Within DFT-HSE06, Lu₃InS in Pm-3m, no. 221 (remark: doubtful: it includes the strain energy of another functional's geometry) is found to have an enthalpy of formation of -0.9 eV atom⁻¹.
sodium zinc antimonide in P6₃/mmc, no. 194 was studied in PET-MAD-S 1.6 (machine-learned potential), where its enthalpy of formation equals -0.4 eV atom⁻¹.
Within MACE-MPA-0 (machine-learned potential), NiPt₃Si₈ in Pm-3m, no. 221 is found to have an enthalpy of formation of -0.4 eV atom⁻¹.
Within PET-OMAD-S (machine-learned potential), ZrCu₂Cd in Fm-3m, no. 225 is found to have an enthalpy of formation of -0.2 eV atom⁻¹.